Cs2Cu2HfSe4 (P2), C222 order with 50% unlike pairs
functional: r²SCAN
relative energy vs. the C222 ordering with 100% heteroatomic pairs: 42.98 meV/atom